First-principles data

According to r2SCAN-D4//ωB97X-D3(BJ), gaseous CrF2 (name: chromium difluoride) (remark: not checked against measurements) has an IE_v of 9.91 eV, an AIE of 9.64 eV, an electron affinity at the fixed neutral geometry of 1.14 eV and an adiabatic electron affinity E_ea of 1.60 eV. At the CCSD(T)//ωB97X-D3(BJ) level, gaseous BMe2(OAc) (name: (acetato)dimethylborane) (remark: not checked against measurements) shows an IE_v of 10.83 eV and an AIE of 9.60 eV. According to B2GP-PLYP-D3(BJ)//ωB97X-D3(BJ), gaseous Ti(NHMe)(OMe)3 (name: trimethoxo(methylamido)titanium) (remark: not checked against measurements) has an IE_v of 8.38 eV, an AIE of 7.37 eV, an adiabatic electron affinity E_ea of 0.12 eV and an E(neutral) − E(anion) at the anion's equilibrium geometry of 0.82 eV. According to PBE0-D3(BJ)//ωB97X-D3(BJ), gaseous GeH2(vinyl) (name: dihydrido(vinyl)germanium) (remark: not checked against measurements) has an IE_v of 7.86 eV, an AIE of 7.15 eV, an electron affinity at the fixed neutral geometry of 0.92 eV, an adiabatic electron affinity E_ea of 1.51 eV and an E(neutral) − E(anion) at the anion's equilibrium geometry of 2.02 eV. According to B2GP-PLYP-D3(BJ)//ωB97X-D3(BJ), gaseous Te(OH)(OEt) (name: ethoxo(hydroxo)tellurium) (remark: not checked against measurements) has an IE_v of 8.27 eV, an AIE of 7.94 eV, an adiabatic electron affinity E_ea of 1.09 eV and an E(neutral) − E(anion) at the anion's equilibrium geometry of 2.60 eV. According to B2GP-PLYP-D3(BJ)//ωB97X-D3(BJ), gaseous RuO2 (name: ruthenium dioxide) has an IE_v of 9.78 eV. According to PBE0-D3(BJ)//ωB97X-D3(BJ), gaseous GaMe2Cl (name: chlorodimethylgallium) has an IE_v of 9.78 eV. According to PBE0-D3(BJ)//ωB97X-D3(BJ), gaseous Ga(OEt)3 (name: triethoxogallium) (remark: not checked against measurements) has an IE_v of 9.43 eV, an AIE of 8.93 eV, an adiabatic electron affinity E_ea of 0.79 eV and an E(neutral) − E(anion) at the anion's equilibrium geometry of 2.03 eV. At the PBE0-D3(BJ)//ωB97X-D3(BJ) level, gaseous HfCl2Br2 (name: dibromodichlorohafnium) (remark: not checked against measurements) shows an IE_v of 10.69 eV, an AIE of 10.40 eV, an electron affinity at the fixed neutral geometry of 0.74 eV, an adiabatic electron affinity E_ea of 1.21 eV and an E(neutral) − E(anion) at the anion's equilibrium geometry of 2.24 eV. At the ωB97M-V//ωB97X-D3(BJ) level, gaseous C2F5Cl (name: chloropentafluoroethane) shows an IE_v of 12.85 eV and an AIE of 11.87 eV. According to ωB97M-V//ωB97X-D3(BJ), gaseous ScBr (name: scandium monobromide) (remark: not checked against measurements; a ground state's spin is unsure) has an IE_v of 6.42 eV, an AIE of 6.37 eV, an electron affinity at the fixed neutral geometry of 1.19 eV and an adiabatic electron affinity E_ea of 1.25 eV. According to B2GP-PLYP-D3(BJ)//ωB97X-D3(BJ), gaseous MoF2Cl (name: chlorodifluoromolybdenum) (remark: not checked against measurements) has an IE_v of 9.54 eV, an AIE of 9.18 eV, an electron affinity at the fixed neutral geometry of 1.22 eV, an adiabatic electron affinity E_ea of 1.68 eV and an E(neutral) − E(anion) at the anion's equilibrium geometry of 2.65 eV.